{"compound": "Th₃BSe₂", "space_group": "C2/m", "method": "r2SCAN+rVV10", "bare plasma frequency ω_pl [eV]": 2.94, "root-mean-square Fermi velocity [×10⁵ m/s]": 4.75, "interconnect figure of merit ρλ [×10⁻¹⁶ Ω m²]": 28.5, "minimum plasma frequency [eV]": 1.94, "plasma frequency along the direction where it is highest [eV]": 3.36, "resistivity × MFP along the best axis [×10⁻¹⁶ Ω m²]": 22.5}
{"compound": "Co4IrGa5", "space_group": "P4/mmm", "method": "r2SCAN meta-GGA", "bare plasma frequency ω_pl [eV]": 4.33, "root-mean-square Fermi velocity [×10⁵ m/s]": 5.63, "interconnect figure of merit ρλ [×10⁻¹⁶ Ω m²]": 15.3, "minimum plasma frequency [eV]": 3.01, "plasma frequency along the direction where it is highest [eV]": 4.86, "resistivity × MFP along the best axis [×10⁻¹⁶ Ω m²]": 12.0}
{"compound": "strontium palladium gallium arsenide SrPd₂GaAs", "space_group": "P4/nmm", "method": "r2SCAN meta-GGA", "bare plasma frequency ω_pl [eV]": 4.76, "root-mean-square Fermi velocity [×10⁵ m/s]": 5.19, "interconnect figure of merit ρλ [×10⁻¹⁶ Ω m²]": 12.1, "minimum plasma frequency [eV]": 4.15, "plasma frequency along the direction where it is highest [eV]": 5.04, "resistivity × MFP along the best axis [×10⁻¹⁶ Ω m²]": 10.6}
{"compound": "zirconium carbosulfide MAX phase", "method": "r2SCAN meta-GGA", "bare plasma frequency ω_pl [eV]": 3.27, "root-mean-square Fermi velocity [×10⁵ m/s]": 6.03, "interconnect figure of merit ρλ [×10⁻¹⁶ Ω m²]": 29.9, "minimum plasma frequency [eV]": 2.55, "plasma frequency along the direction where it is highest [eV]": 3.57, "resistivity × MFP along the best axis [×10⁻¹⁶ Ω m²]": 25.4}
{"compound": "intermetallic Pd₂Au₂Zn", "space_group": "C2/m", "method": "r2SCAN meta-GGA", "bare plasma frequency ω_pl [eV]": 6.12, "root-mean-square Fermi velocity [×10⁵ m/s]": 8.64, "interconnect figure of merit ρλ [×10⁻¹⁶ Ω m²]": 11.7, "minimum plasma frequency [eV]": 5.42, "plasma frequency along the direction where it is highest [eV]": 6.83, "resistivity × MFP along the best axis [×10⁻¹⁶ Ω m²]": 9.61}
{"compound": "intermetallic La₈RhCu₂", "space_group": "C2/m", "method": "r2SCAN meta-GGA", "bare plasma frequency ω_pl [eV]": 2.51, "root-mean-square Fermi velocity [×10⁵ m/s]": 2.98, "interconnect figure of merit ρλ [×10⁻¹⁶ Ω m²]": 24.7, "minimum plasma frequency [eV]": 2.23, "plasma frequency along the direction where it is highest [eV]": 2.78, "resistivity × MFP along the best axis [×10⁻¹⁶ Ω m²]": 20.6}
{"compound": "Sr2Pt3Ga5", "space_group": "Ibam", "method": "r2SCAN meta-GGA", "bare plasma frequency ω_pl [eV]": 3.22, "root-mean-square Fermi velocity [×10⁵ m/s]": 4.66, "interconnect figure of merit ρλ [×10⁻¹⁶ Ω m²]": 23.8, "minimum plasma frequency [eV]": 2.50, "plasma frequency along the direction where it is highest [eV]": 3.75, "resistivity × MFP along the best axis [×10⁻¹⁶ Ω m²]": 18.1}
{"compound": "NpPS", "space_group": "Cm", "method": "r2SCAN meta-GGA", "bare plasma frequency ω_pl [eV]": 1.27, "root-mean-square Fermi velocity [×10⁵ m/s]": 2.66, "interconnect figure of merit ρλ [×10⁻¹⁶ Ω m²]": 91.6, "minimum plasma frequency [eV]": 0.29, "plasma frequency along the direction where it is highest [eV]": 1.64, "resistivity × MFP along the best axis [×10⁻¹⁶ Ω m²]": 59.5}